{"formula": "Nb2W2S5TeSe2", "sg": "Pm", "xc": "PBE+D3(BJ)", "formation energy referenced to the Pm phases of Nb2W2S5Se3 and Nb2W2S5Te3 [meV/atom]": -5.682}
{"formula": "(11-20) CoAg surface", "sg": "R-3m, rhombohedral", "case": "6.7 Å film", "xc": "PBEsol", "net magnetic moment μ [μB/atom]": 0.88}